First-principles data

HLE17 gives 2H-tungsten telluride (-1.5% uniaxial strain along [11-20]) (remark: doubtful) an E_onset (α = 10 μm⁻¹) of 1.309 eV.
rVV10 gives orthorhombic PbSrPBr [Pmm2] an E_onset (α = 10 μm⁻¹) of 1.493 eV, a reflectivity R(λ = 589 nm) of 27.39 %, a refractive index at 589 nm of 2.984, a 589 nm extinction coefficient of 0.752, a refractive index at 193 nm of 1.273 and a 193 nm extinction coefficient of 1.087.